DFT results

## (010)-oriented MoNbP3Ta surface in #38, 9.8 Å thick layer
r2SCAN meta-GGA results
remark: doubtful: the cells may differ in a second way, such as a distortion that only some of them made, so their differences needn't come from the stated change
work function: 4.27 eV

## (100)-oriented AlGa2LaPt surface in #44, 8.5 Å thick layer
HSE06 hybrid DFT results
work function: 3.82 eV

## Hf5Te4 in I4/m, (110) surface, 7.5 Å film
DFT (PBEsol) results
work function: 3.57 eV

## ScIBr in P21/m, sheet, 3 layers
r2SCAN+D3(BJ) results
work function: 3.26 eV

## (010)-oriented Ca4InPd surface in #15, 13.8 Å thick layer
r2SCAN meta-GGA results
work function: 2.99 eV

## (101)-oriented PdRh2Zn3 surface in #123, 11.3 Å thick layer
SOGGA results
work function: 4.30 eV

## (001)-oriented Au2Ga5 surface in #15, 12.3 Å thick layer
r2SCAN meta-GGA results
work function: 4.38 eV

## (10-10)-oriented Sn2TaTi3 surface in #164, 4.0 Å thick layer
DFT (PBEsol) results
work function: 4.45 eV